Calculated properties

Pt2Cu3Al4 (P2/m), neutral Pt vacancy (site 2 of 2), 36-atom cell, from the pure elements
functional: HSE06 hybrid DFT
remark: doubtful: it includes the strain energy of another functional's geometry
E_form: 2.31 eV

RuPdSrGe2(100) slab (I-4m2), 8.4 Å film
functional: r2SCAN meta-GGA
surface energy σ: 1.29 J m⁻²

HfZr2Ti2N5 (I4mm)
functional: OFR2
DOS within ~0.4 eV of E_F: 0.409 states/eV per atom

NiMoSi(100) slab (Pnma), 6.0 Å film
functional: r2SCAN meta-GGA
work function: 4.80 eV

fluorite neptunium dioxide(311) slab, 8.0 Å film
functional: DFT (PBEsol)
remark: doubtful
work function: 3.21 eV

Sc5Sb3S (P6_3/mcm), In_Sc center (8-fold site), 10% In
functional: r2SCAN meta-GGA
DOS within ~0.4 eV of E_F: 0.665 states/eV per atom

TaIrCo6 (P4/mmm), neutral Co vacancy (next to 8 Co and 4 Ir), 32-atom cell
functional: r2SCAN meta-GGA
mean outward displacement of first-shell atoms from the defect site: -0.037 angstrom
maximum host-atom displacement: 0.057 angstrom

orthorhombic barium orthosilicate (Pnma), Fe_Si center, 1 in 4
functional: r2SCAN+rVV10
remark: doubtful
theoretical max. energy gap near E_F: 1.010 eV

Mg6SiO8 (Fm-3m), neutral Si-on-Mg antisite, 60-atom cell, from the pure elements
functional: r2SCAN+rVV10
remark: doubtful: it includes the strain energy of another functional's geometry
E_form: 6.42 eV

Ni2CoV (P4/mmm)
functional: DFT (PBEsol)
remark: doubtful: the average over energy may be far from the value at the Fermi level itself, and can even change the other way
DOS within ~0.4 eV of E_F: 1.063 states/eV per atom

AlBaSiF (P4/nmm), Va_Si^0 center, 32-atom cell
functional: vdW-DF2
remark: doubtful
net μ_spin per cell: 0.001 Bohr magnetons

TlF (Pmmn), (010) surface, 13.3 Å film
functional: DFT (PBEsol)
surface energy σ: 0.18 J m⁻²

stannite-type HgCu2SiTe4, Ga_Cu center, 1 in 8
functional: HSE06 hybrid DFT
remark: doubtful: it includes the strain energy of another functional's geometry
ΔE_sub: 1.78 eV

PdCoSi (P4/nmm), Al_Si center, 1 in 8
functional: DFT-LDA
remark: doubtful: it includes the strain energy of another functional's geometry
ΔE_sub: 0.96 eV

Au4La3Sr (P4/mmm)
functional: r2SCAN+SOC
DOS within ~0.4 eV of E_F: 0.718 states/eV per atom

CuScOS(101) slab (P4/nmm), 16.5 Å film
functional: HSE06 hybrid DFT
theoretical lowest direct bandgap: 2.686 eV

WMoV2O10 (P-4)
functional: BEEF-vdW
remark: doubtful
V/N: 15.4 Å^3/atom

Ti3AlIr4Co16 (P-43m)
functional: DFT (PBEsol)
magnetic moment per atom: 1.00 μ_B/atom

Sn2InPt9 (P4/mmm)
functional: r2SCAN meta-GGA
lattice parameter along the a axis: 4.021 angstrom
lattice parameter c: 12.06 angstrom

Ni4PtFe2(010) slab (Cm), 3.9 Å film
functional: DFT (PBEsol)
DOS within ~0.2 eV of E_F: 1.128 states/eV per atom
spin polarisation in the vicinity of the Fermi level: -63.95 %
highest spin magnetic moment among all atomic sites: 3.032 Bohr magnetons

URhAl (P-62m), Ir substituting for Rh (next to 6 Al and 3 U), 1 in 9
functional: HSE06 hybrid DFT
remark: doubtful: it includes the strain energy of another functional's geometry
ΔE_sub: -0.16 eV

ZnCu2SiSSe3(010) slab (Cm), 7.7 Å film
functional: HSE06 hybrid DFT
surface energy σ: 0.45 J m⁻²

Ni3Pd(10-10) slab (R-3m), 5.9 Å film
functional: HSE06 hybrid DFT
DOS within ~0.2 eV of E_F: 0.228 states/eV per atom
spin polarisation in the vicinity of the Fermi level: -7.25 %
highest spin magnetic moment among all atomic sites: 1.252 Bohr magnetons

SnPbLi2S2Se2 (C2), As_S center, 1 in 8
functional: MN15
remark: doubtful
theoretical max. energy gap near E_F: 2.549 eV